Simulation summary

* BaCrF₆ (111̄) [C2/m], top layer 2 F, then BaCrF₂: r2SCAN+U Cr magnetic moment (topmost sites, within atomic spheres) 1.60 μB
* Fe₂AlB₂ MAB phase (111), top layer B, then Fe: DFT-r2SCAN Fe magnetic moment (topmost sites, within atomic spheres) 1.35 μB
* Sc₂Co (101) [I4/mcm], top layer Sc, then Co: DFT-r2SCAN Co magnetic moment (topmost sites, within atomic spheres) 0.93 μB
* ScCoGe (001) [Pnma], top layer Sc, then Ge: DFT-r2SCAN Co magnetic moment (topmost sites, within atomic spheres) 1.55 μB
* LaCo₅ (011) [Imma], top layer half a plane of Co, then La: DFT-r2SCAN Co magnetic moment (topmost sites, within atomic spheres) 2.06 μB
* Nd₂US₅ (011) [Pnma], top layer Nd, then S: DFT-r2SCAN (remark: 4f moments left out) U magnetic moment (topmost sites, within atomic spheres) 1.85 μB
* Rb₃MnH₅ (100) [I4/mcm], top layer Rb, then 2 H: DFT-r2SCAN Mn magnetic moment (topmost sites, within atomic spheres) 3.39 μB
* Lu₂CoAl₃ (101̄1) [P6₃/mmc], top layer half a plane of Co, then Al: DFT-r2SCAN Co magnetic moment (topmost sites, within atomic spheres) 1.43 μB
* brownmillerite Ca₂MnGaO₅ (010) [Ima2], top layer half a plane of O, then O: DFT-r2SCAN Mn magnetic moment (topmost sites, within atomic spheres) 3.02 μB
* BaNi(SO₄)₂ (100) [C2/m], top layer O, then O: r2SCAN+U Ni magnetic moment (topmost sites, within atomic spheres) 1.71 μB
* DyCoC (101) [P4₂/mmc], top layer half a plane of Co, then Dy: DFT-r2SCAN (remark: 4f moments left out) Co magnetic moment (topmost sites, within atomic spheres) 1.62 μB
* GdPd₂Ge₂ (101) [I4/mmm], top layer half a plane of Gd, then Pd: DFT-r2SCAN Gd magnetic moment (topmost sites, within atomic spheres) 7.11 μB
* CaMg₂Ni₉ (011̄2) [R3̄m], top layer 3 Ni, then Mg: DFT-r2SCAN Ni magnetic moment (topmost sites, within atomic spheres) 0.65 μB
* Y₃Co₂Ge₄ (100) [C2/m], top layer half a plane of Y, then Ge: DFT-r2SCAN Co magnetic moment (topmost sites, within atomic spheres) 1.02 μB
* Ca3Mn2O6 [I4/mmm], (001) surface, ending in O over Ca: r2SCAN+U Mn magnetic moment (topmost sites, within atomic spheres) 3.03 μB
* Sr2Mn(PO4)(P2O7) [P21/c], (001) surface, ending in half a plane of O over half a plane of O and P: r2SCAN+U Mn magnetic moment (topmost sites, within atomic spheres) 3.38 μB
* Cu₅O₂(PO₄)₂ (001) [P1̄], top layer 2 O, then Cu: DFT-r2SCAN Cu magnetic moment (topmost sites, within atomic spheres) 0.57 μB
* Sr₂Ni(SeO₃)₃ (11̄0) [P1̄], top layer O, then SeO: r2SCAN+U Ni magnetic moment (topmost sites, within atomic spheres) 1.67 μB
* Sr2CoWO6 [P-1], (1-10) surface, ending in half a plane of Co over SrO2: r2SCAN+U Co magnetic moment (topmost sites, within atomic spheres) 2.34 μB
* CaNi₃ (011̄2) [R3̄m], top layer 3 Ni, then Ca: DFT-r2SCAN Ni magnetic moment (topmost sites, within atomic spheres) 0.61 μB
* ZnMn₂F₆ (110) [P4₂/mnm], top layer 3 F, then Zn₂Mn₄F₆: r2SCAN+U Mn magnetic moment (topmost sites, within atomic spheres) 4.16 μB
* TbFe₂Si₂ (103) [I4/mmm], top layer Fe, then Si: DFT-r2SCAN (remark: 4f moments left out) Fe magnetic moment (topmost sites, within atomic spheres) 2.55 μB
* CaFeGaO₄ (110) [Cmcm], top layer half a plane of Ca, then 2 O: r2SCAN+U Fe magnetic moment (topmost sites, within atomic spheres) 3.73 μB
* Cr₃Ga (110) [Pm3̄n], top layer half a plane of Ga, then 2 Cr: DFT-r2SCAN Cr magnetic moment (topmost sites, within atomic spheres) 3.46 μB